DFT results

rev-vdW-DF2 predicts that CH3CH2CH2CH2* → CH3CH2CH2CH* + H* on Al/Sc-terminated Al3Sc(111) (remark: not checked against measurements) has a reaction energy relative to isolated adsorbed species, without coadsorbate interactions of -0.32 eV.